DFT results

With r²SCAN+rVV10, we obtain for SiH4 adsorbed on Ru(0001), with a full layer of H in fcc hollows (coverage 0.99 per nm², intact) a shortest nonbonded distance from adsorbate Si to surface Ru of 4.30 Å and a largest change in Si-H bond length on adsorption of 0.002 Å.